1. α-GaGeTe, neutral Va<sub>Te</sub>: r2SCAN+D4 vacancy-induced Δμ<sub>tot</sub> 0.00 μB
2. Sc<sub>2</sub>NbCrC<sub>3</sub> [#63]: r2SCAN formation energy per atom -0.55 eV/atom
3. Cu<sub>4</sub>Al<sub>3</sub> [#6]: r2SCAN formation energy per atom -0.22 eV/atom
4. La4Sb2Te [I-42d]: r2SCAN+rVV10 calculated density 6.86 g/cm³, energy relative to competing phases 36 meV/atom, atomization energy per atom 4.99 eV/atom, D(E<sub>F</sub>) 0.97 per eV per atom
5. Li<sub>2</sub>HfO<sub>3</sub> [#15]: r2SCAN formation energy per atom -3.01 eV/atom [expt.: formation enthalpy = -1774 kJ/mol (monoclinic, 298 K)]
6. rhombohedral TlAgTi4(PO4)6 [R-3, rhombohedral]: HSE06 mean atomic volume 12.9 A^3/atom
7. PbBi<sub>2</sub>Nb<sub>2</sub>O<sub>9</sub> [#36]: HSE06 calculated bandgap 3.67 eV [expt.: band gap = 2.88 eV (Aurivillius, undoped, single-phase)]
8. InSbSe [#62]: r2SCAN mean atomic volume 30.9 A^3/atom
9. rock-salt ScC [#225]: r2SCAN mean atomic volume 12.8 A^3/atom
10. Ca<sub>3</sub>NiV<sub>12</sub>O<sub>32</sub> [#12]: r2SCAN+U (remark: the magnetic order is undecided) magnetic moment 0.04 μB per atom
11. ZrOsP [#62]: OFR2 formation energy per atom -0.96 eV/atom
12. CdZnGe<sub>2</sub>As<sub>4</sub> [#82]: evGW0 calculated bandgap 0.80 eV
13. TiSnO4 [P-421m]: an optimally tuned hybrid (PBE-based, with a spin-orbit correction) calculated E<sub>g</sub>,dir − E<sub>g</sub>,fund (OT hybrid functional) 0.00 eV
14. SrV<sub>4</sub>O<sub>10</sub> [#2]: r2SCAN+rVV10 calculated density 3.97 g/cm³, energy relative to competing phases -2 meV/atom, atomization energy per atom 6.14 eV/atom
15. Be<sub>8</sub>Si<sub>8</sub>Sb<sub>15</sub>Te [#5]: HSEsol mean atomic volume 23.9 A^3/atom
16. LaPS [#62]: r2SCAN+rVV10 formation energy per atom -1.92 eV/atom